First-principles data

Calculations on the initial uptake of MoCl5 after the inhibitor (dimethylamino)trimethylsilane (100 Pa; a full layer wherever it stays) on bare Mo(110) versus α-cristobalite SiO2(101) with 4.9 NH2 per nm² (precursor partial pressure 10 Pa) with transition-state theory on rev-vdW-DF2//r2SCAN+rVV10 (no better than guessing on published processes) (remark: this method missed its lab check on sticking probabilities; first steps on ideal surfaces, not a film's selectivity; the slab has a lower form; this approach missed its lab check on selectivity; uptake on Mo(110) may be too high) yield a log10 of the uptake rate on Mo(110) over that on aminated cristobalite (250 °C) of 0.0, a log10 of the uptake rate on Mo(110) over that on aminated cristobalite (400 °C) of 0.1 and a log10 of the uptake rate on Mo(110) over that on aminated cristobalite (550 °C) of 0.7.